Calculated properties

crystal, space group, system, functional, remark, Si-29 contact hyperfine constant [MHz], ²⁹Si anisotropic hyperfine parameter b (with A∥ = a + 2b) [MHz]
diamond cubic Si, Fd-3m, "B on Si's site next to a vacancy of Si, charge 0, spin 1/2, about Cs symmetry, nucleus: Si with 3 Si at 2.37 to 2.47 Å, 3.7 Å from the atom with the most spin, mean of 2 alike", r2SCAN on HSE06 geometries, the isotropic part lacks core polarization, -56.2, -3.10
4H-SiC, -, "oxygen–oxygen defect pair (O_C–O_C), 4H polytype, charge +1, spin 1/2, on the hexagonal site of C and the hexagonal site of C, about C1 symmetry, nucleus: Si with 4 C at 1.87 to 1.88 Å, 3.01 Å from the atom with the most spin", DFT-HSE06, this charge is never the stable one; the isotropic part lacks core polarization, -37.4, -3.61
beta-Si₃N₄, "P6₃/m, no. 176", "zirconium on the silicon site, charge -1, spin 1/2, about Cs symmetry, nucleus: Si with 4 N at 1.65 to 1.75 Å, 3.06 Å from the atom with the most spin, mean of 2 alike", DFT-HSE06, the isotropic part lacks core polarization, -51.8, -2.63
low quartz (SiO₂), -, "carbon–fluorine defect pair (C_Si–F_O), charge 0, spin 1/2, about C1 symmetry, nucleus: Si with 4 O at 1.61 to 1.64 Å, 2.66 Å from the atom with the most spin", DFT-HSE06, the isotropic part lacks core polarization, -6.28, -1.56
Si2N2O, Cmc21, "vacancy of N next to a vacancy of Si, charge 0, spin 1/2, about C1 symmetry, nucleus: Si with 1 O at 1.63 Å and 3 N at 1.72 to 1.73 Å, 3.71 Å from the atom with the most spin", r2SCAN on HSE06 geometries, the isotropic part lacks core polarization, 1.87, -0.26
zinc-blende Si₀.₅Ge₀.₅, "F-43m, no. 216", "carbon in an interstitial position, an ordered alloy, charge +1, spin 1/2, about C2v symmetry, nucleus: Si with 4 Ge at 2.33 to 2.41 Å, 3.49 Å from the atom with the most spin, mean of 2 alike", DFT-HSE06, "sensitive to the k-mesh; rough, as it's sensitive to the k-mesh; the isotropic part lacks core polarization", -31.2, -4.69